Simulation summary

[SevenNet-l3i5 (machine-learned potential)] Cu2Sc3AlO8 (space group R-3m): frequency of the lowest Γ-point optical mode (negative values denote imaginary frequencies) = -52.20 cm-1
[MACE-MPA-0 (machine-learned potential)] Co5PbGe (space group P4/mmm): frequency of the lowest Γ-point optical mode (negative values denote imaginary frequencies) = 34.79 cm-1
[DFT-PBEsol] anhydrous phase B (Mg14Si5O24): frequency of the lowest Γ-point optical mode (negative values denote imaginary frequencies) = 110.7 cm-1
[vdW-DF2] SrScIr2Ga2 (space group P-3m1): frequency of the lowest Γ-point optical mode (negative values denote imaginary frequencies) = 56.89 cm-1